DFT results

1. the gas-phase dissociative ionization e⁻ + Ni(C2H4)(CO)2 → Ni(CO)2 + C2H4⁺ + 2 e⁻: ωB97M-V//ωB97X-D3(BJ) (remark: not checked against measurements) thermochemical threshold energy at 0 K 11.60 eV
2. dissociative ionization of gas-phase C2F5Br by electron impact to give CF3CFBr⁺ + F + 2e⁻, parent molecule: bromopentafluoroethane: ωB97M-V//ωB97X-D3(BJ) thermochemical threshold energy at 0 K 13.73 eV